Computed values

We ran HSE06+D3 on C10H12P2O4 [P-1] and found that its calculated energy band gap is 4.90 eV.

When PrMo2Si2C [P4/mmm] is calculated with r2SCAN, the density of states within about 0.2 eV of the Fermi energy is 0.463 states/eV per atom.

We ran PBEsol on FePd5Sb [P4/mmm] (-0.75% uniaxial strain along [110]) and found that its density of states within about 0.4 eV of the Fermi energy is 0.541 states/eV per atom, its largest local spin magnetic moment μ_spin is 3.416 μB, its total energy per atom referenced to zero strain is 0.497 meV/atom and its uniaxial stress (+ tensile, − compressive) is -1.315 GPa.

When α-Hg [R-3m] is calculated with PBEsol (remark: doubtful), the Fermi-surface average of vF is 13.60 10⁵ m/s.

We ran rVV10 on VW4S6Se4 [P3m1] and found that its net magnetic moment μ is 0.04 μ_B/atom.

When TiNb2Si2 [P4/mbm] (-2.25% biaxial strain in the (001) plane, other dimensions held) is calculated with LDA, the density of states within about 0.2 eV of the Fermi energy is 0.276 states/eV per atom.

We ran LDA on W6Fe7 mu phase (remark: doubtful: it includes the strain energy of another functional's geometry) and found that its formation energy is -0.14 eV per atom.

When zinc-blende BeS [F-43m] (+1.5% biaxial strain in the (111) plane) is calculated with optPBE-vdW, the hole effective mass (harmonic mean over directions) is 0.506 m_e, the total energy per atom referenced to zero strain is 4.370 meV/atom and the mean in-plane stress (negative in compression) is 3.178 GPa.

When Hf3Au3Zn3Al2Ga [P-1] is calculated with PET-OMat-S (machine-learned potential), the formation energy is -0.38 eV per atom.

When Ag2Sb2MnTe6 [C2/m] is calculated with HSE06, the calculated energy band gap is 0.00 eV.

We ran HSE06 on Ti3Te2Se [R32] and found that its calculated energy band gap is 0.00 eV.

When NaSnCl3 [Pm] is calculated with r2SCAN, the hole effective mass (harmonic mean over directions) is 1.943 m_e.

When CsPCl6 [F-43m] is calculated with r2SCAN, the formation energy is -1.13 eV per atom.

When C6H2Br4 [P21/c] is calculated with HSE06+D3(BJ) (remark: doubtful: it includes the strain energy of another functional's geometry), the formation energy is 0.01 eV per atom.

We ran vdW-DF-C09 on spinel-type Li2MoO4 and found that its Poisson's ratio (Voigt–Reuss–Hill average) is 0.248, its longitudinal sound speed in the polycrystalline material is 5.848 km/s, its transverse sound velocity vt of the polycrystalline aggregate is 3.387 km/s and its Debye temperature from elastic wave velocities is 508.4 K.

We ran LDA on Rh2Au4In7Sn [Pm] (remark: doubtful: it includes the strain energy of another functional's geometry) and found that its formation energy is -0.17 eV per atom.

When Sc2In2As3F3 [C2] is calculated with PET-MAD-S 1.6+D3(BJ) (machine-learned potential), the average volume per atom is 21.6 A^3/atom.

We ran LDA on CdCN2 [R-3m] (+3.6% shear strain between [11-20] and [0001]) and found that its calculated energy band gap is 2.09 eV.

We ran SevenNet-l3i5 (machine-learned potential) on FePt8 [I4/mmm] and found that its bulk modulus B0 is 292 GPa.

We ran HSE06 on Pb6SSe4Te [P3m1] and found that its calculated energy band gap is 0.84 eV.

When Cs3Tl2GaO6 [C2/m] (-0.75% biaxial strain in the (010) plane) is calculated with HLE16 (remark: doubtful), the hole effective mass (harmonic mean over directions) is 2.509 m_e.

We ran DSH on C6H16O14 [P-1] (at 8 GPa) and found that its calculated energy band gap is 9.52 eV.

When C4H20B4Cl2N2O6 [P-1] (at 3 GPa) is calculated with LDA, the calculated minimum vertical band gap is 3.648 eV.

We ran r2SCAN on Ba2Si3O8 [P21] and found that its unit-cell parameter a is 12.47 Å, its b-axis lattice constant is 4.693 Å, its c-axis lattice parameter is 13.99 Å, its density ρ is 3.958 g/cm³, its average nearest-neighbor distance ⟨dNN⟩ is 1.774 Å and its β (conventional cell) is 93.49 degrees. As measured, Ba2Si3O8 (amorphous) has a density of 3.998 g/cm³.

When BaPb [P-1] is calculated with SevenNet-0 (machine-learned potential), the VRH shear modulus G is 8.57 GPa, the aggregate Young's modulus Y (VRH) is 22.61 GPa, the Poisson's ratio (Voigt–Reuss–Hill average) is 0.319, the longitudinal sound speed in the polycrystalline material is 2.154 km/s, the transverse sound velocity vt of the polycrystalline aggregate is 1.110 km/s and the Debye temperature from elastic wave velocities is 107.2 K.

When SrMnNiGe2 [C2] is calculated with SOGGA (remark: doubtful: it includes the strain energy of another functional's geometry), the formation energy is -0.36 eV per atom.

When ZrTiTa12W2 [Fm-3] is calculated with PBEsol, the density of states within about 0.4 eV of the Fermi energy is 1.015 states/eV per atom.

We ran PBEsol on EuAu [Cmcm] and found that its average volume per atom is 25.6 A^3/atom.

When HgN4H8Cl2 [C2/m] is calculated with PBEsol+D3 (remark: doubtful), the hole effective mass (harmonic mean over directions) is 2.005 m_e.

When CaMn2Sb2 [P-3m1] is calculated with WC (remark: not the ground state), the net magnetic moment μ is 1.72 μ_B/atom.

When C4O6 [P21/c] is calculated with LDA (remark: doubtful: it includes the strain energy of another functional's geometry), the formation energy is -0.93 eV per atom.

We ran HSE06 on Ti6CoPt [I4/mmm] (-1% biaxial strain in the (001) plane) and found that its total energy per atom referenced to zero strain is 1.847 meV/atom and its mean in-plane stress (negative in compression) is -1.626 GPa.